Simulation summary

1. gallium dangling bond back-bonded to three arsenic atoms near the interface of Al2O3 with the (110) surface of In0.5Ga0.5As, 1.2 Å into the In0.5Ga0.5As from interface 1, the upper (110) face of In0.5Ga0.5As against Al2O3, total charge -1, reaction: Ga-H + H in a bond of the channel → bare Ga + H2: HSE06 (remark: one path at one site in one model; the bonds that change differ from those named; not checked against measurements) forward barrier 0.91 eV
2. O vacancy near the interface of Al-doped HfO2/SiO2 on Si(001), 0.8 Å into the amorphous SiO2 from interface 2, the first interface of SiO2 with HfO2, total charge 0, reaction: Si-Si + H2O → Si-OH + H-Si: RPBE (remark: one path at one site in one model; an end point may not be fully relaxed; not checked against measurements) forward barrier 1.57 eV, reverse barrier 2.39 eV, reaction energy (final less initial state) -0.82 eV